Calculated properties

formula & space group & system & method & work function φ [eV] \\
\hline
NiPt$_{8}$ & I4/mmm, no. 139 & (100) slab, NiPt$_{2}$-terminated, with 3 Pt beneath & r²SCAN & 5.0 \\
Ba2CaPt7B2 & R-3m & (10-11) surface, ending in Pt over Ba & r²SCAN & 3.0 \\
Ba$_{2}$Zn & I4/mmm, no. 139 & (101) slab, Ba-terminated, with Zn beneath & r²SCAN+rVV10 & 2.3 \\
Pt$_{5}$ZnP & P4/mmm, no. 123 & (101) slab, Pt-terminated, with Pt and Pt beneath & r²SCAN & 5.0 \\